formula  space group  system  functional  remark  result
CuMgP  P6_3/mmc, no. 194  -  PET-MAD-S 1.6 (machine-learned potential)  -  formation energy -0.45 eV per atom
AsRhTi(10-10) surface  P-62m, no. 189  16.7 Å thick  HSE06  -  calculated band gap 0.00 eV
NiSeO4  Cmcm  -  HSE06  -  calculated widest gap near the Fermi level 4.082 eV; calculated gap between filled and empty levels 4.082 eV; largest spin moment on one atom 1.755 μB
Cl2NbSe2  P-1, no. 2  -  r²SCAN+D3(BJ)  doubtful  mean electron effective mass 1.23 electron masses